PbSi7 [#35]; r2SCAN+SOC (remark: doubtful: it includes the strain energy of another functional's geometry); formation energy 0.3 eV/atom
Ag2InSn3 [#42]; r²SCAN; formation energy 0.1 eV/atom
Ga4InP2Sb3 [#160]; AM05 (remark: doubtful: it includes the strain energy of another functional's geometry); formation energy -0.2 eV/atom
Ti2PtPdGa2 [P-6m2]; PBEsol; formation energy -0.8 eV/atom
Si6Ta2W [#21]; r²SCAN; formation energy -0.4 eV/atom
BNaPd3 [#191]; PET-OMAD-S (machine-learned potential); formation energy -0.3 eV/atom
Ag5Ba2BiS3Se3 [#8]; PBEsol; formation energy -0.7 eV/atom
LaSe2 (lanthanum diselenide) [#12]; RPA@r2SCAN; formation energy -1.8 eV/atom
RuRh2Zn [P4/mmm]; r²SCAN; formation energy -0.2 eV/atom
Au2Sb2Sn [#166]; PET-OMat-S (machine-learned potential); formation energy -0.1 eV/atom
Al6As3GaSb4 [#160]; HSE06 (remark: doubtful: it includes the strain energy of another functional's geometry); formation energy -0.4 eV/atom
As2Ba2Be [#36]; PET-MAD-S 1.6 (machine-learned potential); formation energy -1.1 eV/atom
AlAs2In4NSb2 [#8]; GAM (remark: doubtful: it includes the strain energy of another functional's geometry); formation energy 0.3 eV/atom
Ti2SnS6 [P-3m1]; r2SCAN+rVV10; formation energy -1.2 eV/atom
Ag3AlGaSr [#194]; PBEsol; formation energy -0.3 eV/atom
Be2CuInS4 [#121]; r2SCAN+D4; formation energy -1.0 eV/atom